compound	space group	system	theory	ε$_∞$ used in AMSET
Ag$_2$ZnSiTe$_4$	I-42m	temperature: 600, bands: hse06, carriers: holes, doping: 19	perturbation theory (r2SCAN)	9.8
GaGe2AsTe6	R3	temperature: 600, bands: hse06, carriers: holes, doping: 19	perturbation theory (r2SCAN)	17.8
Hg$_2$BeTe$_3$	Cc	temperature: 900, bands: hse06, carriers: electrons, doping: 19	perturbation theory (r2SCAN)	10.8
perovskite SrGeO$_3$	-	temperature: 300, bands: hse06, carriers: electrons, doping: 19	perturbation theory (r2SCAN)	4.3
Tl$_2$Ni$_2$O$_7$	C2	-	perturbation theory (r2SCAN+U)	7.1
Nb$_2$Co$_2$InBi	I-42d	temperature: 900, bands: hse06, carriers: electrons, doping: 19	perturbation theory (r2SCAN)	23.4
NaAlBiSb$_3$	Pnma	temperature: 600, bands: hse06, carriers: holes, doping: 19	perturbation theory (r2SCAN)	14.9
Cu$_3$Au$_3$Nb$_2$Te$_8$	R3m	temperature: 600, bands: hse06, carriers: holes, doping: 19	perturbation theory (r2SCAN)	9.4
Zn$_2$Sn$_3$Te$_5$	R3m	temperature: 600, bands: hse06, carriers: electrons, doping: 19	perturbation theory (r2SCAN)	17.7
Al$_5$C$_3$N	P6$_3$/mmc	-	perturbation theory (r2SCAN)	6.5
Tl$_2$CuCdScTe$_4$	P3m1	temperature: 600, bands: hse06, carriers: holes, doping: 19	perturbation theory (r2SCAN)	10.3
CsNaSn$_2$Sb$_2$	P3m1	temperature: 600, bands: hse06, carriers: electrons, doping: 19	perturbation theory (r2SCAN)	11.0
CaLa2Te4	I-42d	-	perturbation theory (r2SCAN)	9.6
ScNiAs	F-43m	temperature: 300, bands: hse06, carriers: holes, doping: 19	perturbation theory (r2SCAN)	16.0
orthorhombic NaAlSb4	Pnma	temperature: 600, bands: hse06, carriers: electrons, doping: 19	perturbation theory (r2SCAN)	13.6
CdZnSb$_4$	P2$_1$2$_1$2$_1$	temperature: 600, bands: hse06, carriers: electrons, doping: 19	perturbation theory (r2SCAN)	12.7